{"compound": "amorphous InGaZnO4 (cooled at 3 K/ps)", "system": "O atom (bonded to 1 Ga and 2 Zn; 2.82 Å from the defect) at an O vacancy holding two H (charge 0; as two H on metals; the missing O was bonded to 1 In, 1 Ga and 1 Zn; nearest metals Zn at 2.1 Å, In at 2.1 Å, Zn at 2.7 Å, Ga at 3.0 Å and Ga at 3.1 Å)", "method": "r2SCAN", "remark": "not checked against measurements; a learned potential made the glass; with the core hole its sign may differ", "initial-state O 1s binding-energy shift (relative to its element's mean in the defect-free film) [eV]": -0.25, "initial-state O 1s binding-energy shift (relative to the same atom without the defect) [eV]": -0.26}
{"compound": "amorphous InGaZnO_x (In/Ga/Zn molar ratio 1/1/2)", "system": "O atom (bonded to 3 In and 1 Zn; 3.89 Å from the defect) at interstitial H (charge -1; as a hydroxyl; nearest metals Zn at 2.3 Å, Zn at 2.4 Å, In at 2.5 Å, Zn at 2.8 Å and Zn at 3.1 Å)", "method": "r2SCAN", "remark": "not checked against measurements; a learned potential made the glass; metals trap two of the electrons, and in HSE06 such forms are almost never as stable as charge +1; without the cell's charged background, about 0.2 eV higher per unit of positive charge; with the core hole its sign may differ", "initial-state O 1s binding-energy shift (relative to its element's mean in the defect-free film) [eV]": 0.59, "initial-state O 1s binding-energy shift (relative to the same atom without the defect) [eV]": 0.00}
{"compound": "amorphous oxide of Ga and Zn in the atomic ratio 1:2", "system": "O atom (neighbours Ga at 1.86 Å (which has 4 O), Zn at 1.97 Å (4 O), Zn at 2.01 Å (4 O), Zn at 2.34 Å (4 O); 1.54 Å from the defect) at an O vacancy (charge +2; the missing O was bonded to 2 Ga and 2 Zn; nearest metals Zn at 1.6 Å, Zn at 2.1 Å, Ga at 2.4 Å, Ga at 2.9 Å and Zn at 3.1 Å)", "method": "r2SCAN", "remark": "not checked against measurements; a learned potential made the glass; includes a lasting rearrangement of the glass; without the cell's charged background, about 0.2 eV higher per unit of positive charge; with the core hole its sign may differ", "initial-state O 1s binding-energy shift (relative to its element's mean in the defect-free film) [eV]": 0.70, "initial-state O 1s binding-energy shift (relative to the same atom without the defect) [eV]": 0.88}
{"compound": "amorphous In-Ga-Zn oxide (In:Ga:Zn = 2:1:2)", "system": "O atom (bonded to 2 In, 1 Ga and 1 Zn; 3.53 Å from the defect) at interstitial H (charge +1; as a hydroxyl; nearest metals Ga at 2.3 Å, Ga at 2.3 Å, Zn at 2.7 Å, In at 2.8 Å and Zn at 3.0 Å)", "method": "r2SCAN", "remark": "not checked against measurements; a learned potential made the glass; without the cell's charged background, about 0.2 eV higher per unit of positive charge; with the core hole its sign may differ", "initial-state O 1s binding-energy shift (relative to its element's mean in the defect-free film) [eV]": 0.51, "initial-state O 1s binding-energy shift (relative to the same atom without the defect) [eV]": 0.10}
{"compound": "amorphous InGaZnO_x (In/Ga/Zn molar ratio 3/1/2)", "system": "O atom (bonded to 1 Ga and 2 Zn; 3.00 Å from the defect) at an O vacancy holding one H (charge -1; as H on metal; the missing O was bonded to 2 In and 2 Zn; nearest metals In at 1.3 Å, In at 1.7 Å, In at 2.8 Å, Zn at 3.8 Å and Ga at 3.8 Å)", "method": "r2SCAN", "remark": "not checked against measurements; a learned potential made the glass; metals trap two of the electrons, and in HSE06 such forms are almost never as stable as charge +1; without the cell's charged background, about 0.2 eV higher per unit of positive charge; with the core hole its sign may differ", "initial-state O 1s binding-energy shift (relative to its element's mean in the defect-free film) [eV]": -0.06, "initial-state O 1s binding-energy shift (relative to the same atom without the defect) [eV]": -0.40}
{"compound": "amorphous InGaZnO_x (In/Ga/Zn molar ratio 4/2/3)", "system": "O atom (bonded to 2 In, 1 Ga and 1 Zn; 3.91 Å from the defect) at an O vacancy (charge 0; the missing O was bonded to 2 In and 1 Ga; nearest metals Ga at 1.6 Å, In at 1.8 Å, In at 1.9 Å, In at 3.1 Å and Ga at 3.3 Å)", "method": "r2SCAN", "remark": "not checked against measurements; a learned potential made the glass; with the core hole its sign may differ", "initial-state O 1s binding-energy shift (relative to its element's mean in the defect-free film) [eV]": 0.02, "initial-state O 1s binding-energy shift (relative to the same atom without the defect) [eV]": 0.09}
{"compound": "amorphous InGaZnO_x (In/Ga/Zn molar ratio 1/4/1)", "system": "O atom (bonded to 2 In and 1 Ga; 3.24 Å from the defect) at an O vacancy (charge +2; the missing O was bonded to 1 In and 2 Ga; nearest metals Ga at 2.6 Å, In at 2.7 Å, Ga at 3.1 Å, Ga at 3.3 Å and Zn at 3.4 Å)", "method": "r2SCAN", "remark": "not checked against measurements; a learned potential made the glass; includes a lasting rearrangement of the glass; without the cell's charged background, about 0.2 eV higher per unit of positive charge; with the core hole its sign may differ", "initial-state O 1s binding-energy shift (relative to its element's mean in the defect-free film) [eV]": 0.21, "initial-state O 1s binding-energy shift (relative to the same atom without the defect) [eV]": 0.09}
{"compound": "amorphous oxide of In and Ga in the atomic ratio 1:5", "system": "O atom (bonded to 3 Ga; to 4 Ga without the defect; 3.12 Å from the defect) at an O vacancy (charge +2; the missing O was bonded to 1 In and 3 Ga; nearest metals In at 2.0 Å, Ga at 2.2 Å, Ga at 2.4 Å, Ga at 2.8 Å and Ga at 3.3 Å)", "method": "r2SCAN", "remark": "not checked against measurements; a learned potential made the glass; includes a lasting rearrangement of the glass; without the cell's charged background, about 0.2 eV higher per unit of positive charge; with the core hole its sign may differ", "initial-state O 1s binding-energy shift (relative to its element's mean in the defect-free film) [eV]": 0.45, "initial-state O 1s binding-energy shift (relative to the same atom without the defect) [eV]": -0.21}
{"compound": "amorphous InGaZnO_x (In/Ga/Zn molar ratio 3/1/1)", "system": "O atom (bonded to 3 In and 1 Ga; 3.15 Å from the defect) at an O vacancy (charge +2; the missing O was bonded to 2 In and 1 Ga; nearest metals Ga at 1.9 Å, In at 2.2 Å, In at 2.2 Å, In at 3.4 Å and In at 3.8 Å)", "method": "r2SCAN", "remark": "not checked against measurements; a learned potential made the glass; includes a lasting rearrangement of the glass; without the cell's charged background, about 0.2 eV higher per unit of positive charge; with the core hole its sign may differ", "initial-state O 1s binding-energy shift (relative to its element's mean in the defect-free film) [eV]": 0.13, "initial-state O 1s binding-energy shift (relative to the same atom without the defect) [eV]": 0.25}
{"compound": "amorphous oxide of In and Zn in the atomic ratio 2:1", "system": "O atom (bonded to 3 In; 3.79 Å from the defect) at interstitial H (charge -1; as a hydroxyl; nearest metals Zn at 2.3 Å, Zn at 2.5 Å, In at 2.7 Å, In at 2.9 Å and In at 2.9 Å)", "method": "r2SCAN", "remark": "not checked against measurements; a learned potential made the glass; it may ionize in a larger cell; metals trap two of the electrons, and in HSE06 such forms are almost never as stable as charge +1; includes a lasting rearrangement of the glass; without the cell's charged background, about 0.2 eV higher per unit of positive charge; with the core hole its sign may differ", "initial-state O 1s binding-energy shift (relative to its element's mean in the defect-free film) [eV]": -0.15, "initial-state O 1s binding-energy shift (relative to the same atom without the defect) [eV]": 0.18}
{"compound": "amorphous InGaZnO_x (In/Ga/Zn molar ratio 4/1/1)", "system": "O atom (bonded to 2 In and 1 Ga; 3.20 Å from the defect) at an O vacancy holding one H (charge -1; as H on metal; the missing O was bonded to 2 In and 1 Ga; nearest metals In at 1.7 Å, In at 1.8 Å, In at 2.1 Å, In at 3.0 Å and In at 3.6 Å)", "method": "r2SCAN", "remark": "not checked against measurements; a learned potential made the glass; it may ionize in a larger cell; metals trap two of the electrons, and in HSE06 such forms are almost never as stable as charge +1; without the cell's charged background, about 0.2 eV higher per unit of positive charge; with the core hole its sign may differ", "initial-state O 1s binding-energy shift (relative to its element's mean in the defect-free film) [eV]": -0.28, "initial-state O 1s binding-energy shift (relative to the same atom without the defect) [eV]": 0.05}
{"compound": "amorphous oxide of In and Ga in the atomic ratio 3:1", "system": "O atom (bonded to 3 In and 1 Ga; 2.68 Å from the defect) at interstitial H (charge +1; as a hydroxyl; nearest metals In at 2.4 Å, Ga at 2.7 Å, In at 2.7 Å, In at 2.8 Å and In at 2.9 Å)", "method": "r2SCAN", "remark": "not checked against measurements; a learned potential made the glass; without the cell's charged background, about 0.2 eV higher per unit of positive charge; with the core hole its sign may differ", "initial-state O 1s binding-energy shift (relative to its element's mean in the defect-free film) [eV]": 0.32, "initial-state O 1s binding-energy shift (relative to the same atom without the defect) [eV]": 0.10}
{"compound": "amorphous In-Ga-Zn oxide (In:Ga:Zn = 5:1:6)", "system": "O atom (bonded to 3 In and 1 Ga; 3.99 Å from the defect) at interstitial H (charge -1; as H on metal; nearest metals Zn at 1.7 Å, Zn at 1.8 Å, In at 2.6 Å, In at 2.9 Å and Ga at 3.0 Å)", "method": "r2SCAN", "remark": "not checked against measurements; a learned potential made the glass; usually not the lowest form at this charge; without the cell's charged background, about 0.2 eV higher per unit of positive charge; with the core hole its sign may differ", "initial-state O 1s binding-energy shift (relative to its element's mean in the defect-free film) [eV]": 0.01, "initial-state O 1s binding-energy shift (relative to the same atom without the defect) [eV]": 0.07}
{"compound": "amorphous In-Ga-Zn oxide (In:Ga:Zn = 2:3:1)", "system": "O atom (neighbours Ga at 1.85 Å (which has 4 O), In at 2.09 Å (5 O), In at 2.17 Å (5 O); 2.74 Å from the defect) at an O vacancy holding one H (charge -1; as H on metal; the missing O was bonded to 2 In, 1 Ga and 1 Zn; nearest metals In at 1.5 Å, In at 1.8 Å, In at 2.6 Å, In at 2.8 Å and Ga at 3.4 Å)", "method": "r2SCAN", "remark": "not checked against measurements; a learned potential made the glass; metals trap two of the electrons, and in HSE06 such forms are almost never as stable as charge +1; without the cell's charged background, about 0.2 eV higher per unit of positive charge; with the core hole its sign may differ", "initial-state O 1s binding-energy shift (relative to its element's mean in the defect-free film) [eV]": 0.45, "initial-state O 1s binding-energy shift (relative to the same atom without the defect) [eV]": 0.72}
{"compound": "amorphous In-Zn oxide (In:Zn = 1:1)", "system": "O atom (neighbours Zn at 1.91 Å (which has 4 O), Zn at 2.00 Å (4 O), In at 2.11 Å (6 O); 2.09 Å from the defect) at an O vacancy holding one H (charge +1; as H on metal; the missing O was bonded to 1 In and 3 Zn; nearest metals Zn at 1.7 Å, In at 2.2 Å, Zn at 2.4 Å, Zn at 2.5 Å and In at 3.3 Å)", "method": "r2SCAN", "remark": "not checked against measurements; a learned potential made the glass; without the cell's charged background, about 0.2 eV higher per unit of positive charge; with the core hole its sign may differ", "initial-state O 1s binding-energy shift (relative to its element's mean in the defect-free film) [eV]": -0.31, "initial-state O 1s binding-energy shift (relative to the same atom without the defect) [eV]": 0.33}
{"compound": "amorphous InGaZnO_x (In/Ga/Zn molar ratio 2/1/1)", "system": "O atom (bonded to 2 In and 2 Zn; 2.43 Å from the defect) at an O vacancy holding two H (charge 0; as two H on metals; the missing O was bonded to 2 In and 2 Zn; nearest metals Zn at 2.0 Å, In at 2.1 Å, In at 2.2 Å, Zn at 2.5 Å and Zn at 3.4 Å)", "method": "r2SCAN", "remark": "not checked against measurements; a learned potential made the glass; with the core hole its sign may differ", "initial-state O 1s binding-energy shift (relative to its element's mean in the defect-free film) [eV]": 0.61, "initial-state O 1s binding-energy shift (relative to the same atom without the defect) [eV]": 0.33}
{"compound": "amorphous In2O3", "system": "O atom (bonded to 4 In; 2.63 Å from the defect) at interstitial H (charge -1; as a hydroxyl; nearest metals In at 2.6 Å, In at 2.7 Å, In at 2.8 Å, In at 2.9 Å and In at 3.0 Å)", "method": "r2SCAN", "remark": "not checked against measurements; a learned potential made the glass; metals trap two of the electrons, and in HSE06 such forms are almost never as stable as charge +1; includes a lasting rearrangement of the glass; without the cell's charged background, about 0.2 eV higher per unit of positive charge; with the core hole its sign may differ", "initial-state O 1s binding-energy shift (relative to its element's mean in the defect-free film) [eV]": -0.29, "initial-state O 1s binding-energy shift (relative to the same atom without the defect) [eV]": -0.23}
{"compound": "amorphous InGaZnO_x (In/Ga/Zn molar ratio 5/1/3)", "system": "O atom (bonded to 2 In and 2 Zn; 2.60 Å from the defect) at interstitial H (charge -1; as a hydroxyl; nearest metals Zn at 2.3 Å, Zn at 2.6 Å, Zn at 2.6 Å, In at 2.7 Å and Ga at 3.0 Å)", "method": "r2SCAN", "remark": "not checked against measurements; a learned potential made the glass; it may ionize in a larger cell; metals trap two of the electrons, and in HSE06 such forms are almost never as stable as charge +1; without the cell's charged background, about 0.2 eV higher per unit of positive charge; with the core hole its sign may differ", "initial-state O 1s binding-energy shift (relative to its element's mean in the defect-free film) [eV]": -0.20, "initial-state O 1s binding-energy shift (relative to the same atom without the defect) [eV]": -0.02}
{"compound": "amorphous In-Zn oxide (In:Zn = 5:1)", "system": "O atom (bonded to 1 In and 2 Zn; 3.09 Å from the defect) at an O vacancy holding one H (charge +1; as H on metal; the missing O was bonded to 1 In and 2 Zn; nearest metals In at 1.8 Å, Zn at 2.1 Å, Zn at 2.7 Å, In at 3.6 Å and In at 3.6 Å)", "method": "r2SCAN", "remark": "not checked against measurements; a learned potential made the glass; without the cell's charged background, about 0.2 eV higher per unit of positive charge; with the core hole its sign may differ", "initial-state O 1s binding-energy shift (relative to its element's mean in the defect-free film) [eV]": -0.28, "initial-state O 1s binding-energy shift (relative to the same atom without the defect) [eV]": 0.16}
{"compound": "amorphous oxide of In and Ga in the atomic ratio 2:1", "system": "O atom (bonded to 2 In and 1 Ga; to 3 In and 1 Ga without the defect; 1.49 Å from the defect) at interstitial H (charge -1; as a hydroxyl; nearest metals Ga at 2.4 Å, In at 2.5 Å, Ga at 2.6 Å, In at 2.6 Å and In at 2.7 Å)", "method": "r2SCAN", "remark": "not checked against measurements; a learned potential made the glass; metals trap two of the electrons, and in HSE06 such forms are almost never as stable as charge +1; without the cell's charged background, about 0.2 eV higher per unit of positive charge; with the core hole its sign may differ", "initial-state O 1s binding-energy shift (relative to its element's mean in the defect-free film) [eV]": -0.17, "initial-state O 1s binding-energy shift (relative to the same atom without the defect) [eV]": -0.23}